r2SCAN gives CaMg$_{5}$InGa (C2/c) a formation energy from the elements of -0.19 eV/atom.